Simulation summary

Mg₆ZnAl (space group No. 187), substitutional Sn impurity at the Al site, 1 in 6; r2SCAN+SOC (remark: doubtful: it includes the strain energy of another functional's geometry); substitution energy: -0.34 eV
(1 0 1) Hf₄ZnGa surface (space group No. 124), 6.1 Å film; r2SCAN; work function: 3.80 eV